First-principles data

Crystal, Method, Remark, Result
Mo-substitutional Ta in freestanding ML 2H-MoSe₂, rev-vdW-DF2, not checked against measurements, zero-charge formation energy from bcc Ta and bcc Mo metals -0.20 eV
Mo-substitutional W in freestanding ML 2H-MoS₂, r²SCAN+rVV10, not checked against measurements, zero-charge formation energy from bcc W and bcc Mo metals 0.21 eV
S-substitutional Au in freestanding ML 2H-WS₂, rev-vdW-DF2, "a lower bound, as the guest's own compounds aren't counted; not checked against measurements", "E_f (q = 0, W-rich, μ_Au = μ(fcc Au)) 2.44 eV; E_f (q = 0, S-rich, μ_Au = μ(fcc Au)) 3.69 eV"
W-substitutional Fe in freestanding ML 2H-WSe₂, r²SCAN+rVV10, "a lower bound, as the guest's own compounds aren't counted; not checked against measurements", "energy of formation when neutral, tungsten-rich, taking iron from its bcc crystal 2.67 eV; energy of formation when neutral, selenium-rich, taking iron from its bcc crystal 1.05 eV"
Re on Mo's site beside a vacancy of Te in free-standing monolayer 2H-MoTe2, HSE06, a hybrid suits the metal reservoir poorly; not checked against measurements, "formation energy when neutral (from hcp Re, bcc Mo and solid Te) 3.48 eV"